Computed values

Formula	Space group	Method	Remark	Calculated E_gap [eV]
Ru4Ge3Si	R3	PBE+SOC	doubtful: the gap is so narrow that the bands may be crossed or inverted	0.1